Q: What does PBEsol on HSE06 geometries give for interstitial H (charge -1; 0.9 Å into the Si from the interface; nearest its centre are H at 0.0 Å, Si at 1.5 Å and O at 2.4 Å) in a stack of Al$_{2}$O$_{3}$-on-silicon system with (001) substrate orientation (remark: atoms' shifts narrowly missed their lab check; one small model of the interface)?
A: The initial-state Si 2p XPS shift produced by the defect at a single atomic site 1.5 Å from its center is -1.11 eV, the initial-state O 1s XPS shift produced by the defect at a single atomic site 2.4 Å from its center is -0.65 eV, the initial-state O 1s XPS shift produced by the defect at a single atomic site 2.5 Å from its center is -0.25 eV, the initial-state Si 2p XPS shift produced by the defect at a single atomic site 2.5 Å from its center is -0.19 eV, the initial-state Al 2p XPS shift produced by the defect at a single atomic site 2.7 Å from its center is -0.04 eV and the initial-state Si 2p XPS shift produced by the defect at a single atomic site 2.7 Å from its center is -0.42 eV.

Q: What does PBEsol on HSE06 geometries give for an O vacancy (charge -1; spin moment 1 μB; 0.4 Å into the amorphous SiO2 from the interface; nearest its centre are Si at 1.4 Å, Si at 1.5 Å and O at 2.2 Å) in a stack of SiO2 on Si3N4 (remark: atoms' shifts narrowly missed their lab check; one small model of the interface; the carrier is trapped on other atoms nearby)?
A: The defect-induced initial-state Si 2p binding-energy shift for one atom 3.7 Å from the defect center (3rd highest value among 3 site types at that distance) is -0.63 eV, the initial-state Si 2p core-electron binding energy shift (ΔCEBE) induced by the defect on one atom lying 3.7 Å from its centre, the 2nd of 3 classes at that radius from highest to lowest value is -0.53 eV, the defect-induced initial-state Si 2p binding-energy shift for one atom 3.7 Å from the defect center (highest value among 3 site types at that distance) is -0.44 eV, the initial-state Si 2p XPS shift produced by the defect at a single atomic site 3.8 Å from its center is -0.36 eV and the initial-state O 1s XPS shift produced by the defect at a single atomic site 3.8 Å from its center is -0.35 eV.

Q: What does PBEsol on HSE06 geometries give for an O vacancy (charge +2; 1.7 Å into the amorphous SiO2 from the interface; nearest its centre are H at 0.9 Å, Si at 1.7 Å and O at 2.3 Å) in a stack of SiO$_{2}$/4H-SiC(11$\bar{2}$0) (remark: atoms' shifts narrowly missed their lab check; one small model of the interface; a bond of the stack has broken)?
A: The initial-state Si 2p XPS shift produced by the defect at a single atomic site 2.9 Å from its center is 2.39 eV, the initial-state O 1s XPS shift produced by the defect at a single atomic site 3.1 Å from its center is 0.61 eV, the defect-induced O 1s core-level binding energy shift (initial-state approximation, single atom at 3.2 Å from the defect centre, lower-valued of 2 groups there) is 0.56 eV, the defect-induced O 1s BE shift without final-state effects (one atom 3.2 Å from the defect center, higher signed value of the 2 site types there) is 0.71 eV, the initial-state C 1s XPS shift produced by the defect at a single atomic site 3.2 Å from its center is 1.48 eV and the defect-induced O 1s core-level binding energy shift (initial-state approximation, single atom at 3.3 Å from the defect centre, lower-valued of 2 groups there) is 0.69 eV.

Q: What does PBEsol on HSE06 geometries give for a Si dangling bond (backed by two Si and one O) (charge +1; 0.9 Å into the Si from the interface; nearest its centre are Si at 0.0 Å, O at 1.6 Å and Si at 2.3 Å) in a stack of HfO$_{2}$-on-silicon system with (001) substrate orientation (remark: atoms' shifts narrowly missed their lab check; one small model of the interface)?
A: The initial-state Si 2p XPS shift produced by the defect at a single atomic site 3.4 Å from its center is 0.39 eV, the defect-induced initial-state Si 2p binding-energy shift averaged over 2 atoms 3.8 Å from the defect center (lower-valued of 2 site types at that distance) is 0.25 eV, the defect-induced Si 2p BE shift without final-state effects (one atom 3.8 Å from the defect center, higher signed value of the 2 site types there) is 0.32 eV, the initial-state O 1s XPS shift produced by the defect at a single atomic site 3.8 Å from its center is 0.08 eV, the average initial-state Si 2p BE shift due to the defect for 2 atoms 3.9 Å from its center is 0.29 eV and the initial-state O 1s XPS shift produced by the defect at a single atomic site 3.9 Å from its center is 0.15 eV.

Q: What does PBEsol on HSE06 geometries give for an O vacancy (charge +2; 4.1 Å into the amorphous SiO2 from the interface at the N face (000-1) of GaN; nearest its centre are Si at 2.0 Å, Si at 2.1 Å and O at 2.3 Å) in a stack of SiO2 on the polar faces of GaN (remark: atoms' shifts narrowly missed their lab check; one small model of the interface)?
A: The defect-induced Si 2p BE shift without final-state effects (one atom 3.5 Å from the defect center, higher signed value of the 2 site types there) is 1.77 eV, the initial-state O 1s XPS shift produced by the defect at a single atomic site 3.5 Å from its center is 0.62 eV, the initial-state Si 2p XPS shift produced by the defect at a single atomic site 3.6 Å from its center is 1.79 eV and the initial-state O 1s XPS shift produced by the defect at a single atomic site 3.6 Å from its center is 0.85 eV.

Q: What does PBEsol on HSE06 geometries give for a Si dangling bond (backed by three N) with added OH (charge 0; 1.4 Å into the amorphous Si3N4 from the interface at the N face (000-1) of GaN; nearest its centre are O at 0.5 Å, H at 1.0 Å and Si at 1.3 Å) in a stack of Si3N4 on the polar faces of GaN (remark: atoms' shifts narrowly missed their lab check; one small model of the interface)?
A: The initial-state Si 2p XPS shift produced by the defect at a single atomic site 3.5 Å from its center is 0.02 eV, the initial-state Si 2p XPS shift produced by the defect at a single atomic site 3.6 Å from its center is 0.01 eV, the initial-state Si 2p XPS shift produced by the defect at a single atomic site 3.7 Å from its center is 0.07 eV and the initial-state Ga 2p XPS shift produced by the defect at a single atomic site 4.1 Å from its center is -0.04 eV.

Task: estimate the PBEsol on HSE06 geometries result for a Si dangling bond (backed by three O) with added F (charge 0; 4.0 Å into the amorphous SiO2 from the interface; nearest its centre are F at 0.8 Å, Si at 0.8 Å and O at 2.0 Å) in a stack of SiO2 on Si(001) (model 4) (remark: atoms' shifts narrowly missed their lab check; one small model of the interface).
Answer: initial-state Si 2p XPS shift produced by the defect at a single atomic site 0.8 Å from its center 0.66 eV, average initial-state O 1s BE shift due to the defect for 3 atoms 2.0 Å from its center 0.16 eV, initial-state O 1s XPS shift produced by the defect at a single atomic site 3.0 Å from its center -0.03 eV, initial-state Si 2p XPS shift produced by the defect at a single atomic site 3.1 Å from its center 0.07 eV, initial-state Si 2p XPS shift produced by the defect at a single atomic site 3.5 Å from its center 0.08 eV and initial-state Si 2p XPS shift produced by the defect at a single atomic site 3.6 Å from its center 0.08 eV

Task: estimate the PBEsol on HSE06 geometries result for an O vacancy (charge 0; 0.1 Å into the amorphous SiO2 from the Si/SiO2 interface at the channel's upper face; nearest its centre are Si at 1.3 Å, Si at 1.3 Å and O at 2.2 Å) in a stack of ZrO2/SiO2 on Si(001) (remark: atoms' shifts narrowly missed their lab check; one small model of the interface).
Answer: initial-state Si 2p XPS shift produced by the defect at a single atomic site 3.6 Å from its center 0.08 eV, average initial-state Si 2p BE shift due to the defect for 2 atoms 3.7 Å from its center -0.05 eV, initial-state O 1s XPS shift produced by the defect at a single atomic site 3.8 Å from its center 0.01 eV, average initial-state O 1s BE shift due to the defect for 3 atoms 3.9 Å from its center -0.02 eV and initial-state Si 2p XPS shift produced by the defect at a single atomic site 4.2 Å from its center -0.01 eV